DFT results

r2SCAN on HSE06 geometries gives Ge_Si–B_C in 4H-silicon carbide (4H polytype, charge +1, spin 1, on the hexagonal site of Si and the quasi-cubic site of C, about C1 symmetry, nucleus: Si with 3 C at 1.88 to 1.89 Å and 1 B at 1.93 Å, 1.93 Å from the atom with the most spin) (remark: the ground state is unsure; the isotropic part lacks core polarization) an isotropic part of the ²⁹Si hyperfine tensor of 16.8 MHz and a ²⁹Si anisotropic hyperfine parameter b (with A∥ = a + 2b) of 0.49 MHz.